Simulation summary

PBE run on GaIn2AsSb2 [P3m1, No. 156], pressurized to 3 GPa finished: volume strain εV = -5.936 %
SCAN run on Li2AuSn [F-43m], at 1.5 GPa finished: calculated band gap Eg = 0.0 eV
PBE run on AlPt3Na [P6/mmm, No. 191], +2% uniaxial deformation along [0001] finished: mean atomic volume = 18 Å3/atom
PET-OMat-S (machine-learned potential) run on wurtzite Si0.5Ge0.5, biaxially strained by +3% in the (0001) plane finished: mean atomic volume = 23 Å3/atom
PET-OMat-S (machine-learned potential) run on ordered Ge0.125Si0.875 [R3, No. 146], biaxially strained by +1.6% in the (0001) plane finished: strain energy per atom = 4.769 meV/atom, mean in-plane stress σ∥ (positive = tensile) = 2.479 GPa
PBE run on FeTiSc2O6 [Amm2, No. 38] finished: enthalpy of formation = -2.8 eV per atom
PBEsol run on CdHgS2 [P-4m2], -1% uniaxial strain along [110] finished: unit-cell parameter a = 4.138 angstrom, c = 5.868 angstrom, crystal density = 6.232 g/cm3, mean distance to the closest neighbouring atom = 2.531 angstrom, shortest Cd–X distance (X in the first shell) = 2.526 angstrom, longest Cd bond length in the first coordination shell = 2.526 angstrom
PBEsol run on Sn3VS8, isolated sheet, biaxially strained in plane by +1.5% (remark: doubtful: the cells may be in different spin or electronic states, so their differences needn't come from the stated change) finished: density of states within about 0.2 eV of the Fermi energy = 0.324 states/eV per atom, near-EF spin polarization = 88.87 %, largest local spin magnetic moment μ_spin = 0.751 μB, strain energy per atom = -1.371 meV/atom
LDA run on ordered Mg3P0.5As1.5 [R-3m, No. 166] finished: calculated band gap Eg = 0.7 eV
PET-OMat-S (machine-learned potential) run on Ga5InAsSb5 [Pmm2, No. 25] finished: mean atomic volume = 30 Å3/atom
rSCAN run on germanium telluride, isolated sheet finished: CBM depth below vacuum = 3.4 eV
PBE run on AgNbZrLi [Pmm2, No. 25] finished: bulk modulus B0 = 87 GPa